First-principles data

Compound, Symmetry, System, Functional, Remark, Result
bare GaN(10-10), -, "Cl atom (in Cl2HSi; bonded to Si) of reacted SiHCl3 (split into Cl2HSi (on Ga and N) and Cl (on Ga)), coverage 1.01 per nm²", HSE06 ΔSCF on r2SCAN+rVV10 geometries, "its lab check passed, but had no case like this; other products may be lower", "Cl 2p3/2 core-level binding energy (CLBE, from the surface's pre-adsorption vacuum level, aligned to one measured peak) 204.83 eV"
the aqueous oxidation of the Si-H bond of SiH(CH3)2-H (a cluster model of hydrogen-rich SiC or SiCO) by peracetic acid, -, "3 further explicit waters, etchant at 1 mol/L, one-step oxidation", ωB97M-V/SMD//B3LYP-D4, "this method missed its lab check; the change with temperature is unreliable; B3LYP-D4 and ωB97M-V disagree, so the saddle may be misplaced; probably too high, as this functional overestimates saddles with a long O-O bond", maximum Gibbs energy rise from the reactants or any minimum to a later transition state at 80 °C 145.1 kJ/mol; decadic logarithm of the Eyring–Polanyi rate per bond in s⁻¹ at 80 °C with etchant at 1 mol dm⁻³ -8.6
amorphous In-Ga-Zn-O (In:Ga:Zn = 4:1:1), -, "O atom (bonded to 1 In, 1 Ga and 1 Zn; 3.16 Å from the defect) at an O vacancy holding one H (charge -1; as H on metal; the missing O was bonded to 2 In, 1 Ga and 1 Zn; nearest metals In at 1.7 Å, Ga at 1.8 Å, Zn at 2.3 Å, In at 2.5 Å and Zn at 3.8 Å)", LAK on r2SCAN geometries, "such values missed their lab check; a learned potential made the glass; metals trap two of the electrons, and in HSE06 such forms are almost never as stable as charge +1", ¹⁷O quadrupole coupling constant (C_Q) 5.31 MHz
3C-SiC, F-43m, "Ag on Si's site, 3C polytype, charge -1, spin 1, about C3v symmetry, nucleus: Si with 4 C at 1.84 to 1.90 Å, 1.84 Å from the atom with the most spin, mean of 6 alike", HSE06, -, ∫(ρ↑ − ρ↓) dV over the atom's Voronoi cell 0.014 electrons; atomic s spin population ρs (PAW sphere) -0.002 electrons; PAW-sphere p spin population of the atom -0.004 electrons; d-orbital spin population in the atom's PAW sphere 0.010 electrons
Ag substituted at the Ta position in non-crystalline Ni50Ta50, -, averaged over sites, r2SCAN, a learned potential made the glass, "q_Bader(Ag) -0.64 e; atomic volume of Ag from Bader analysis 16.9 Å3; magnetic moment of the silver atom, m(Ag) 0 Bohr magnetons; minimum interatomic distance to Ag 2.50 Å"
ordered Hf0.5Zr0.5O2, P2_1, "Co_i center, ordered alloy", DD-RSH-CAM, this charge state isn't settled, minimum Co–O interatomic distance in charge state +5 1.81 Å; minimum Co–O interatomic distance in charge state +3 1.83 Å; minimum Co–O interatomic distance in charge state +2 1.91 Å; minimum Co–O interatomic distance in charge state +1 1.97 Å; minimum Co–O interatomic distance in charge state 0 1.96 Å; minimum Co–O interatomic distance in charge state -1 2.02 Å
"InGaZnO4 (amorphous, surface OH: 6.9 nm⁻²)", -, "band of the Ga-O stretch of OH bonded to Ga (mixed with the Al-C stretch of CH3 bonded to Al; the higher in wavenumber of 2 such; 2 modes per cell) at the reacting site after the step O-H* + O-AlMe2* → (O)2AlMe* + CH4 (earlier: AlMe3 monomer binds at O-H and loses Me as CH4), 1.2 nm² surface cell", r2SCAN+rVV10, "such values missed their lab check in r2SCAN+rVV10; one small patch, and a learned potential made the glass; noisy force constants; the product may have lower forms", harmonic vibrational frequency (intensity-weighted average) 696 cm^-1; harmonic frequency ω of the deuterated analog (D for H) 668 cm^-1
intermetallic Al3Sc, Pm-3m, "Ru solute atom at an Sc lattice site, coherent TB on (111),, mirror-type twin boundary", r2SCAN (VASP), -, ruthenium Bader net charge at the nearest site to the fault plane -2.6 e; minimum Ru–Al separation for the site nearest the fault plane 2.548 Å; off-center displacement of Ru at the site closest to the fault plane 0.38 Å; Bader charge of Ru far from the fault -2.8 e; shortest Ru–Al bond length far from the fault 2.522 Å; off-site shift Δr(Ru) at a site remote from the fault 0.48 Å
amorphous In-Zn oxide (In:Zn = 1:1), -, "In atom (neighbours O at 2.10, 2.17, 2.18 and 2.20 Å; H at 1.83 Å; nearest metal In at 3.25 Å; 1.83 Å from the defect) at an O vacancy holding one H (charge 0; as H on metal; the missing O was bonded to 3 In; nearest metals In at 2.0 Å, In at 2.3 Å, Zn at 2.8 Å, In at 2.8 Å and Zn at 3.2 Å)", HSE06 on r2SCAN geometries, a learned potential made the glass; it may ionize in a larger cell; this form is never the stable one in HSE06, s contribution to the local spin moment in the PAW sphere -0.002 electrons; atomic p spin population (PAW sphere) 0.000 electrons; d-projected spin population within the atomic PAW sphere 0.003 electrons
B4 ZnO, -, "nearest-neighbor Na_Zn–Na_Zn pair, charge -1, spin 1/2, about Cs symmetry, nucleus: Zn with 4 O at 1.93 to 2.00 Å, 4.59 Å from the atom with the most spin, mean of 2 alike", HSE06, -, CQ(⁶⁷Zn) -8.53 MHz; asymmetry parameter η 0.46; ∫(ρ↑ − ρ↓) dV over the atom's Voronoi cell 0.001 electrons; d-orbital spin population in the atom's PAW sphere 0.001 electrons
amorphous As2Se3, -, "one HF molecule, at one cell's lowest site, centred 2.92 Å from the nearest atom of the undisturbed glass, closest contact H to Se 2.23 Å", PBE0-D3(BJ) on r2SCAN+rVV10 geometries, not checked against measurements; a learned potential made the glass, "binding energy of the dissolved species in the host (free gas as zero, negative if bound) -0.47 eV"
molybdenum silicide (Mo3Si), Pm-3n, S diffusing interstitially, PBEsol + harmonic transition-state theory on rescaled r2SCAN geometries and vibrations, "not checked against measurements; most of the impurity would be trapped at vacancies, so a measured diffusivity would be lower", "log10 diffusivity (m²/s, T = 100 °C) -10.6; log10 diffusivity (m²/s, T = 400 °C) -8.8; log10 diffusivity (m²/s, T = 800 °C) -8.0; activation energy for diffusion from the Arrhenius slope at 400 °C 0.30 eV; log10 of the diffusion pre-exponential factor D0 (m²/s) at 400 °C -6.6"